DFT results

## interstitial H near the monoclinic HfO<sub>2</sub>(001)/amorphous SiO<sub>2</sub> interface, in monoclinic HfO<sub>2</sub>, 5.6 Å from interface 2, bonded to 1 O in the +1 charge state and to 3 Hf in the -1 charge state
hybrid DFT (HSE06) results
remark: one site in one model; a metastable level; the H stays a proton, with its electrons on the stack's own atoms; its depth differs with its charge; this method missed its lab check; includes rebonding
ε<sub>vert</sub>(-1→0) − E<sub>VBM</sub>(monoclinic HfO<sub>2</sub>): 0.86 eV
Franck-Condon relaxation energy in charge state 0 after the vertical transition from -1: 1.68 eV
offset ΔQ of the potential energy minima in the configuration coordinate diagram, 0/-1: 6.4 amu^½ Å